Computed values

Crystal, Space group, System, Theory, Remark, Result
Y6As2Sb3Bi, P-1, "neutral Y vacancy (next to 2 As, 1 Bi and 3 Sb), 36-atom cell", HSE06, -, average DOS within approximately ±0.4 eV of the Fermi level 0.231 states/eV per atom
TiNiGe, -, "(110) film, about 8 Å thick (on the ordered crystal's own axes), with Sn for the outermost Ge", optB88-vdW, -, vacuum work function 4.45 eV
CsPb2Cl5, Immm, "(100) surface, 10.8 Å film", HSEsol, -, IP 6.79 eV
SnSi₅C₃Ge₃, Pmm2, "As_C (site 1 of 3), sublattice concentration 1/12", r2SCAN+SOC, -, average DOS within approximately ±0.4 eV of the Fermi level 0.090 states/eV per atom
Sc₃Ru₂In₃, P31m, "Ru_Sc⁰, calculated in a cell of 24 atoms", r2SCAN+D3(BJ)+SOC, -, average DOS within approximately ±0.4 eV of the Fermi level 0.690 states/eV per atom
BaSrAu4, P6/mmm, "(11-20) surface, 4.8 Å film", TASK, -, calculated band gap Eg 0.15 eV
TiNb5, Cmmm, -, r2SCAN, -, a-axis lattice constant 4.643 Å; lattice constant b 13.95 Å; c lattice constant 3.305 Å; density 7.947 g/cc; nearest-neighbor distance averaged over all atoms 2.829 Å; minimum interatomic distance 2.808 Å
Ba₃Au₂Ge₄, C2/m, "Heᵢ⁰, 27-site supercell, all Δμ = 0 relative to the elemental phases", PET-OMat-S (machine-learned potential), -, energy of formation 0.37 eV
V₂Ru₃Ir₃, P6̄m2, "Cu_Ir, sublattice concentration 1/9", PBEsol, -, average DOS within approximately ±0.4 eV of the Fermi level 1.000 states/eV per atom
MgLa2Y, I-4m2, "(100) surface, 9.9 Å film", PBEsol, -, calculated band gap Eg 0.00 eV
scheelite-type yttrium orthovanadate, -, "Te_V, sublattice concentration 1/4", WC, -, cell spin magnetic moment 1.001 μB; max. atomic spin moment ms 0.184 μB
AlVO4, P2/c, "neutral O vacancy (next to 2 Al and 1 V), 24-atom cell", HSE06, -, average displacement of first-nearest-neighbor atoms away from the defect site 0.227 Å; maximum host-atom displacement Δr_max 0.428 Å
TiVAl2, P4/mmm, "(110) surface, 9.6 Å film", HSE06, -, vacuum work function 4.10 eV
Mn2Au3Al, P4mm, "(110) surface, 7.1 Å film", r2SCAN, doubtful, spin polarisation near the Fermi level -12.04 %
Ti₂In, P6₃/mmc, "(112̄0)-oriented surface, 9.4 Å thick", r2SCAN, -, nearest-neighbor distance averaged over all atoms 2.782 Å; slab thickness d between the centres of the outermost atoms 7.566 Å; minimum interatomic distance 2.721 Å
PbSnSeTe, P2/m, -, r2SCAN, -, a-axis lattice constant 7.685 Å; lattice constant b 4.435 Å; c lattice constant 7.694 Å; conventional unit-cell parameter β 109.4 degrees
GaAlCl₄ (gallium(I) tetrachloroaluminate), P2₁/c, "S_Cl (site 2 of 4), sublattice concentration 1/16", HSE06, doubtful: the result may have an error that comes from the set-up or the analysis, max. atomic spin moment ms 0.276 μB
ZrTa₂Pt₂Se₁₀, P3m1, "Sb_Pt (site 2 of 2), sublattice concentration 1/6", r2SCAN+D3(BJ)-ATM+SOC, doubtful: it includes the strain energy of another functional's geometry, substitutional energy 1.02 eV
Ta₅Ni₈, R3̄m, -, MACE-MPA-0 (machine-learned potential), -, min. optical phonon freq. at Γ (imag. as negative) 67.00 1/cm
Ca₄Bi₄O₈I₃Br, Cm, -, PBEsol, -, me* 0.61 m₀
In₈PAs₃Sb₄, R3m, "Sb_As⁰ (site 2 of 3), calculated in a cell of 48 atoms", r2SCAN, -, average displacement of first-nearest-neighbor atoms away from the defect site 0.131 Å; maximum host-atom displacement Δr_max 0.137 Å
BiCoO3, Pnma, "(001) surface, 10.6 Å film", HSE12+SOC, -, electron affinity (EA) 3.24 eV
Al₂S₂Se, I4₁md, "V_S⁰, calculated in a cell of 40 atoms", HSE06, -, average displacement of first-nearest-neighbor atoms away from the defect site -0.206 Å; maximum host-atom displacement Δr_max 0.362 Å
MgCuP, P4/nmm, "(001)-oriented surface, 6.1 Å thick", mTASK, -, electron affinity (EA) 0.62 eV
CsMg4Bi3, P4/mmm, "In substituting for Mg, 1 in 16", r2SCAN, "doubtful: the k-mesh, or the interpolation on it, may be too coarse", substitutional energy 1.03 eV
BaMgAu, P31m, "neutral Mg-on-Ba antisite, 27-atom cell", HSE06, -, average DOS within approximately ±0.4 eV of the Fermi level 0.548 states/eV per atom
Pd₆AgSb, P4/mmm, "Li_Ag, sublattice concentration 1/4", TM, doubtful: it includes the strain energy of another functional's geometry, substitutional energy -0.57 eV
MgAlSbTe, Cm, -, PET-OMat-S+D3(BJ) (machine-learned potential), -, volume per atom 31.0 Å^3/atom
Pb₄Cd₂SnTe₇, Cm, "Ga_Pb (site 2 of 4), sublattice concentration 1/12", SG4, -, calculated E_LUMO − E_HOMO 0.000 eV
scheelite strontium tungstate, -, "Cu_W, sublattice concentration 1/8", PBEsol, doubtful, calculated largest energy gap near the Fermi level 2.918 eV
Cu₄Al, P2₁/m, -, EAM (force field), -, volume per atom 11.7 Å^3/atom
Hf₃S₃Se₂Te, -, "V_Hf⁰ (next to 5 S and 1 Se) in a sheet, 27-site supercell, all Δμ = 0 relative to the elemental phases", r2SCAN, -, energy of formation 6.87 eV